[DFT (PBEsol)] CoAg3Cu2 in C2/m, (100) surface, 16.4 Å film: surface energy = 1.39 J/m²
[mBEEF] wolframite-type InVO₄, hydrogen at the oxygen position (4-fold site), substitution level 1/32: net spin moment of the cell = 0.999 μB, largest spin moment on one atom = 0.989 μB
[r2SCAN+rVV10] Ti4CoAl3 in Cm, (010) surface, 7.5 Å film: density of states within about 0.2 eV of the Fermi level = 1.020 states/eV per atom
[DFT (r2SCAN)] Eu₂Zn₄SiGe₃ in Amm2, no. 38 (remark: doubtful: it includes the strain energy of another functional's geometry): energy of mixing from EuZn2Si2 and EuZn2Ge2 in the I4/mmm structure = 0.358 meV/atom
[hybrid DFT (HSE06)] SrNiCuSi in P-6m2, no. 187 (remark: doubtful: it includes the strain energy of another functional's geometry): formation energy = -0.38 eV per atom
[SOGGA] Au3Al2 in R-3m, neutral Al-on-Au antisite (12-fold site), 35-atom cell: density of states within about 0.4 eV of the Fermi level = 0.345 states/eV per atom
[HSE06+D3(BJ)] ordered ZnSe₀.₇₅Te₀.₂₅ in Pmm2, no. 25, antimony at the tellurium position, substitution level 1/4: calculated widest gap near the Fermi level = 1.294 eV, calculated gap between filled and empty levels = 0.000 eV
[HISS] Li4BaAs2 in R-3m, (11-20) surface, 11.1 Å film: electron affinity = 2.42 eV
[DFT (r2SCAN)] W₂MoReS₈ in Imm2, no. 44, antimony at the tungsten position, substitution level 1/4 (remark: doubtful: it includes the strain energy of another functional's geometry): substitution energy = 5.33 eV
[hybrid DFT (HSE06)] Ti₅Ni₄P₄ in P-1, no. 2, neutral vacant titanium site (4-fold site), 26-atom supercell, referenced to the pure elements (remark: doubtful: it includes the strain energy of another functional's geometry): formation energy = 3.54 eV
[DFT-LDA] ordered Zr₀.₅Ti₀.₅N in P-3m1, no. 164, (10-10) face, film 3.6 angstroms in thickness: density of states within about 0.2 eV of the Fermi level = 0.717 states/eV per atom
[DFT (PBEsol)] RuO₂ in P4₂/mnm, no. 136, nitrogen at the oxygen position, 6.25% N-doped: density of states within about 0.4 eV of the Fermi level = 0.670 states/eV per atom
[BEEF-vdW] Ca2Cr3O8 in C2/m, (110) surface, 15.3 Å film: density of states within about 0.2 eV of the Fermi level = 0.421 states/eV per atom, spin polarisation near the Fermi level = 100 %, largest spin moment on one atom = 2.301 μB
[vdW-DF3-opt2] Zr₂TaRh in P4/mmm, no. 123, (110) face, film 4.6 angstroms in thickness: work function = 3.98 eV
[N12] Ru₄FeGa₅ in P4/mmm, no. 123 (remark: doubtful: it includes the strain energy of another functional's geometry): formation energy = -0.40 eV per atom
[hybrid DFT (HSE06)] Hf₂MoPd in Fm-3m, no. 225, (110) face, film 4.6 angstroms in thickness (remark: doubtful): work function = 4.06 eV
[hybrid DFT (HSE06)] Ga₂SeTe₂ in Cc, no. 9, (010) face, film 10.5 angstroms in thickness: surface energy = 0.45 J/m²
[hybrid DFT (HSE06)] Cd2OS in P3m1, N substituting for O, 11.1% N (remark: doubtful): net spin moment of the cell = 0.002 μB, largest spin moment on one atom = 0.001 μB
[hybrid DFT (HSE06)] Fr₃TeSe in P3, no. 143, iodine at the selenium position, substitution level 1/6 (remark: doubtful): calculated widest gap near the Fermi level = 1.813 eV
[hybrid DFT (HSE06)] V₅P₃ in P6₃/mcm, no. 193, neutral phosphorus antisite on the vanadium site (8-fold site), periodic cell with 32 atoms: density of states within about 0.4 eV of the Fermi level = 0.550 states/eV per atom
[mBEEF] Sc₂Pd₃Au₄ in C2/m, no. 12: density of states within about 0.4 eV of the Fermi level = 0.443 states/eV per atom
[DFT (PBEsol)] alpha-NaVO₃ in C2/c, no. 15, (110) face, film 13.8 angstroms in thickness: ionization energy = 6.92 eV
[DFT (r2SCAN)] Cs2AgPbBrCl5 in I4: bulk modulus = 30 GPa
[DFT (r2SCAN)] SnGe2C in P-6m2, neutral C vacancy, 32-atom cell, from the pure elements: formation energy = -0.57 eV
[DFT (PBEsol)] MoCo4Pt in F-43m: density of states within about 0.4 eV of the Fermi level = 1.478 states/eV per atom, spin polarisation near the Fermi level = -43.89 %, largest spin moment on one atom = 0.752 μB
[vdW-DF3-opt2] Mg2Hg2SeTe3 in Pm: electron effective mass = 0.07 electron masses
[MACE-MPA-0 (machine-learned potential)] TiCo₄Ge₆ in I-42m, no. 121 (remark: without LO-TO splitting): highest zone-center phonon = 299 cm⁻¹
[DFT-LDA] η2-AlCu in C2/m, no. 12, gallium at the copper position (site 2 of 3), 10% Ga-doped: density of states within about 0.4 eV of the Fermi level = 0.239 states/eV per atom
[hybrid DFT (HSE06)] chalcopyrite CuGaSe₂, zinc at the copper position, substitution level 1/10 (remark: doubtful: it includes the strain energy of another functional's geometry): substitution energy = 0.90 eV
[DFT (r2SCAN)] Co₁₂CuPd₃ in P-6m2, no. 187: density of states within about 0.4 eV of the Fermi level = 0.780 states/eV per atom, spin polarisation near the Fermi level = -66.15 %, largest spin moment on one atom = 1.921 μB, energy of mixing from Co3Cu and Co3Pd in the P-6m2 structure = -6.721 meV/atom
[hybrid DFT (HSE06)] Ti4Al in C2/c (remark: doubtful: the average over energy may be far from the value at the Fermi level itself, and can even change the other way): density of states within about 0.4 eV of the Fermi level = 0.781 states/eV per atom
[DFT (PBEsol)] Sr₂PdAg in P2₁/m, no. 11: formation energy = -0.42 eV per atom